First-principles data

* gaseous SeMe(OiPr): PBE0-D3(BJ) dipole moment 1.75 D, energy of the highest occupied molecular orbital -6.19 eV, calculated HOMO-LUMO energy gap 5.58 eV, zero-point correction 355.1 kJ mol⁻¹, entropy at 298 K and standard pressure 388 J/(mol K), wavenumber of the strongest IR-active mode in the harmonic approximation 1146 cm-1
* gaseous TiF4(NH3): PBE0-D3(BJ) dipole moment 5.28 D, energy of the highest occupied molecular orbital -10.16 eV, calculated HOMO-LUMO energy gap 7.89 eV, zero-point correction 126.5 kJ mol⁻¹, entropy at 298 K and standard pressure 371 J/(mol K), wavenumber of the strongest IR-active mode in the harmonic approximation 768 cm-1
* gaseous SiHCl2OC(CH3)(CHC(CH3)(O)): ωB97X-D3(BJ) dipole moment 7.46 D
* gaseous Ga(dmap)2(Me), from the crystal with space group P-1, 2 formula units per primitive cell: rev-vdW-DF2 dipole moment 0.46 D, lowest harmonic frequency ω$_{min}$ 33 cm-1, mean Ga–O bond distance 1.882 Å, mean Ga–C bond distance 1.977 Å, mean Ga–N bond distance 2.286 Å